{"formula": "MoTa5", "sg": "C2/m", "xc": "r²SCAN", "density of states within about 0.4 eV of the Fermi level [states/eV per atom]": 1.053}
{"formula": "SnSc2N", "case": "(11-20) slab, about 10 Å thick (on the ordered crystal's own axes)", "xc": "GGA-PBEsol", "lattice constant a [Å]": 5.652, "lattice constant b [Å]": 7.431, "mean distance to the nearest neighbour [Å]": 2.345, "height between the outermost atoms [Å]": 8.262}
{"formula": "HfTiN2", "sg": "C2/m", "case": "(100) surface, 9.3 Å film", "xc": "DFT-LDA", "remark": "doubtful: it includes the strain energy of another functional's geometry", "surface energy [J/m²]": 3.2}
{"formula": "FeYF6", "sg": "C2/m", "case": "2D form, 1 layer", "xc": "HISS", "ionization energy [eV]": 11.3}
{"formula": "InSe3", "sg": "P1", "case": "sheet, 1 layer", "xc": "r2SCAN+D3(BJ)", "cleavage energy [J/m²]": 0.3}
{"formula": "BiPd4Pt", "case": "(010) slab, about 8 Å thick (on the ordered crystal's own axes), with Zn for the outermost Pd", "xc": "HSE", "computed band gap [eV]": 0.0}
{"formula": "InNiCoHf", "sg": "F-43m", "xc": "BEEF-vdW", "volume [Å³ per atom]": 16}
{"formula": "Bi2La3S", "sg": "P-3m1", "xc": "MACE-MPA-0 (machine-learned potential)", "remark": "without LO-TO splitting", "highest zone-center phonon [cm⁻¹]": 190}
{"formula": "Ge6Si5C", "sg": "Pmm2", "case": "Si-site Al (Al(Si)) (site 2 of 5), 1 in 20", "xc": "DFT-LDA", "remark": "doubtful: it includes the strain energy of another functional's geometry", "substitution energy [eV]": -0.3}
{"formula": "BeNa2GeCl6", "sg": "R3", "xc": "HSE", "formation energy [eV per atom]": -1.4}
{"formula": "(100)-oriented Ga2In3P5 surface", "sg": "C2", "case": "9.0 Å film", "xc": "GGA-PBEsol", "surface energy [J/m²]": 1.1}
{"formula": "BaLa2Se3", "sg": "P-3m1", "case": "(10-10) surface, 11.3 Å film", "xc": "HSE12", "computed band gap [eV]": 0.0}
{"formula": "Sr2CuCrO3S", "sg": "P4/nmm", "case": "(100) surface, 7.7 Å film", "xc": "GGA-PBEsol", "surface energy [J/m²]": 0.9}
{"formula": "ZrFeNi4", "sg": "F-43m", "xc": "PBEsol+DMFT", "largest lasting moment of a d shell in the paramagnet [μB]": 2.604, "largest instantaneous moment of a d shell [μB]": 2.770}
{"formula": "(10-10)-oriented Sn2GaLa6 surface", "sg": "P-62m", "case": "21.2 Å film", "xc": "HSE", "remark": "doubtful: it includes the strain energy of another functional's geometry", "surface energy [J/m²]": 0.9}
{"formula": "RhNb7", "sg": "R-3m", "xc": "HSE", "density of states within about 0.4 eV of the Fermi level [states/eV per atom]": 0.710}
{"formula": "Al7P3AsSb3", "sg": "R3m", "case": "P-site S (S(P)) (site 2 of 3), 1 in 9", "xc": "TASK", "remark": "doubtful", "net spin moment of the cell [μB]": 0.300, "largest spin moment on one atom [μB]": 0.014}
{"formula": "GaIn4P2As3", "sg": "C2", "case": "In-site Hg (Hg(In)) (next to 3 As and 1 P), 1 in 12", "xc": "GGA-PBEsol", "substitution energy [eV]": 1.2}
{"formula": "hexagonal TiZnO3", "case": "Zn-site Hf (Hf(Zn)), 12.5% Hf", "xc": "r²SCAN", "lattice constant a [Å]": 5.107, "lattice constant c [Å]": 13.99, "mean distance from the doped site to its 6 nearest neighbours [Å]": 2.076, "change in volume per atom [%]": 1.770}
{"formula": "(110)-oriented Zr3Hf2C2N3 surface", "sg": "I4/mmm", "case": "6.9 Å film", "xc": "HSE12s", "computed band gap [eV]": 0.0}
{"formula": "Cs3IrO4", "sg": "I4/mmm", "case": "Cl substituting for O, 1 in 16", "xc": "HSE", "substitution energy [eV]": -0.6}
{"formula": "(010)-oriented AuPd6Sb2 surface", "sg": "C2/m", "case": "8.3 Å film", "xc": "rev-vdW-DF2", "work function [eV]": 4.9}
{"formula": "(10-10)-oriented NiPtY surface", "sg": "P-62m", "case": "5.9 Å film", "xc": "r²SCAN", "density of states within about 0.2 eV of the Fermi level [states/eV per atom]": 0.870}
{"formula": "Zn5CdS5Se", "sg": "R3", "xc": "AM05", "computed widest gap near the Fermi level [eV]": 2.035, "computed gap between filled and empty levels [eV]": 2.035}